Simulation summary

crystal	system	method	remark	result
a free-standing (011) film of 8 cation layers cut from polar orthorhombic (Pca21) HfO2	polar axis c, with 1 × (F⁻ added on the positive face and H⁺ added on the negative face) per 37 Å² cell	r2SCAN+rVV10	not checked against measurements	mean cation Bader charge in cation layer 1 (counted from the polarization's positive face) 2.63 e; mean cation Bader charge in cation layer 2 (counted from the polarization's positive face) 2.64 e; mean cation Bader charge in cation layer 3 (counted from the polarization's positive face) 2.66 e; mean cation Bader charge in cation layer 4 (counted from the polarization's positive face) 2.66 e; mean cation Bader charge in cation layer 5 (counted from the polarization's positive face) 2.66 e; mean cation Bader charge in cation layer 6 (counted from the polarization's positive face) 2.66 e
a free-standing (011) film of 5 cation layers cut from monoclinic (P21/c) Hf0.5Zr0.5O2	Hf and Zr in alternate planes, bare	r2SCAN+rVV10	not checked against measurements	mean cation Bader charge in cation layer 1 (counted from the face with the higher vacuum level) 2.57 e; mean cation Bader charge in cation layer 2 (counted from the face with the higher vacuum level) 2.65 e; mean cation Bader charge in cation layer 3 (counted from the face with the higher vacuum level) 2.66 e; mean cation Bader charge in cation layer 4 (counted from the face with the higher vacuum level) 2.65 e; mean cation Bader charge in cation layer 5 (counted from the face with the higher vacuum level) 2.59 e
free-standing (100) slab of antipolar orthorhombic (Pbca) ZrO$_{2}$ with 6 cation layers	indexed on a 10.1 × 5.3 × 5.1 Å cell, with 2 H2O taken up on each face per 27 Å² cell	r2SCAN+rVV10	not checked against measurements	mean cation Bader charge in cation layer 1 (counted from the surface, mean of both faces) 2.69 e; mean cation Bader charge in cation layer 2 (counted from the surface, mean of both faces) 2.68 e; mean cation Bader charge in cation layer 3 (counted from the surface, mean of both faces) 2.68 e